{"compound": "tetragonal CoNi₄", "space_group": "I4/m, No. 87", "system": "+3% shear strain between [110] and [001]", "method": "HSE06", "density of states within about 0.2 eV of the Fermi level [states/eV per atom]": 0.280, "spin polarisation near the Fermi level [%]": -31.64, "largest spin moment on one atom [μB]": 2.137}
{"compound": "tetragonal YCu₂Si₂", "space_group": "I4/mmm, No. 139", "system": "at 16 GPa", "method": "r2SCAN", "density of states within about 0.2 eV of the Fermi level [states/eV per atom]": 0.204}
{"compound": "rhombohedral Mg₂LuAu₂Ga₂", "space_group": "R3̄m, No. 166", "method": "r2SCAN", "density of states within about 0.2 eV of the Fermi level [states/eV per atom]": 0.402}
{"compound": "trigonal Zr₃TaSi₂", "space_group": "P3̄m1, No. 164", "method": "TPSS", "density of states within about 0.2 eV of the Fermi level [states/eV per atom]": 0.621}